amorphous SiO2 with 4.1 OH per nm², reaction O-H* + SiI4 → O-SiI3* + HI (first ligand exchange), 1.45 nm² cell by transition-state theory on HSE06-D3(BJ)//r2SCAN+rVV10 (remark: r2SCAN+rVV10 missed its lab check on barriers; one patch of a glass that a learned potential made) => log10 of the rate constant of crossing the barrier in s⁻¹ (from the adsorbed state, 400 °C) 1.5
Si(100)-(2×1), with one F on each dimer atom, etch step (*Si)2(*SiF)SiF + H2O(g) → (*Si)2SiF(OH) + *SiHF (H2O breaking the Si-Si dimer bond), 1.18 nm² cell by transition-state theory on r2SCAN+rVV10 (remark: this method missed its lab check on barriers) => log10 of the rate constant of crossing the barrier in s⁻¹ (from the adsorbed state, 25 °C) -7.6, log10 of the rate constant of crossing the barrier in s⁻¹ (from the adsorbed state, 250 °C) 0.9